Computed values

Within BEEF-vdW, V6WSi (space group Pm-3) is found to have a formation energy from the elements of -0.20 eV per atom. Pt2TiSe6 (space group C2/m) was studied in r2SCAN+rVV10, where its formation energy from the elements equals -0.69 eV per atom. AlInTeSe2 (space group Cm) was studied in PET-OMat-S+D3(BJ) (machine-learned potential), where its formation energy from the elements equals -0.52 eV per atom. Within PET-OMat-S+D3(BJ) (machine-learned potential), ordered In0.875Ga0.125Sb0.625As0.375 (space group P3m1) is found to have a formation energy from the elements of -0.05 eV per atom. Within PBEsol, ZnNi2Sc3 (space group P4/mmm) is found to have a formation energy from the elements of -0.46 eV per atom. ReSnSSe3 (space group Pm) was studied in HSE06 (remark: doubtful: it includes the strain energy of another functional's geometry), where its formation energy from the elements equals -0.24 eV per atom. Within LDA, BeHg3STe3 (space group Pmm2) (remark: doubtful: it includes the strain energy of another functional's geometry) is found to have a formation energy from the elements of -0.20 eV per atom. AlGaBSb3 (space group Cm) was studied in HSE06, where its formation energy from the elements equals 0.03 eV per atom. VBr3 (space group C2/m) (FM) was studied in rVV10, where its formation energy from the elements equals -1.18 eV per atom. Measurements on VBr3 (R-3) find a formation enthalpy of -433.5 kJ/mol (298 K). CsCl-type ZnO was studied in SevenNet-0 (machine-learned potential), where its formation energy from the elements equals -0.76 eV per atom. Experiment gives ZnO (wurtzite, P63mc) a formation enthalpy of -350.5 kJ/mol (298.15 K). MgTiO3 (space group I4/m) was studied in SevenNet-0 (machine-learned potential), where its formation energy from the elements equals -2.89 eV per atom. In experiments on MgTiO3 (geikelite, R-3), the formation enthalpy is -1572.8 kJ/mol (298.15 K). Ni5Zn (space group P6/mmm) was studied in LDA (remark: doubtful: it includes the strain energy of another functional's geometry), where its formation energy from the elements equals 0.18 eV per atom. Within GAM, InCuSe2 (space group C2/m) (remark: doubtful: it includes the strain energy of another functional's geometry) is found to have a formation energy from the elements of 0.04 eV per atom. Experiment gives InCuSe2 (I-42d) a formation enthalpy of -200 kJ/mol, or -0.52 eV/atom. Within PBEsol, RhNiAl3 (space group P3m1) is found to have a formation energy from the elements of -0.71 eV per atom. ZnCaSb2 (space group I4/mmm) was studied in r2SCAN, where its formation energy from the elements equals -0.60 eV per atom. CaCu2As2 (space group P4/nmm) was studied in SevenNet-0 (machine-learned potential), where its formation energy from the elements equals -0.50 eV per atom.